- scheelite-type WPbO$_{4}$, (001)-oriented surface, t$_{film}$ = 9.2 Å: GGA-PBEsol ionization potential 7.27 eV
- hexagonal TaSiC$_{2}$ (P6$_{3}$mc, hexagonal), point defect N$_\text{C}$ (next to 3 Si and 1 Ta), substituted fraction x = 1/16: GGA-PBE density of states within about 0.4 eV of the Fermi energy 0.405 states/eV per atom